ωB97M-V//r2SCAN+rVV10 run on methylated amorphous SiO2 (a model of SiOCH), with 2.8 Si-CH3 and 1.4 OH per nm², reaction MeSO3H → O3SMe* + H* (by O-H scission, opening one of the surface's Si-O bonds; MeSO3H = methanesulfonic acid), 1.45 nm² cell (remark: r2SCAN+rVV10 missed its lab check on barriers; one patch of a glass that a learned potential made; the slab may have a lower form) finished: ΔE‡ (from the adsorbed state) = 1.47 eV, ETS relative to the separated reactants = 0.46 eV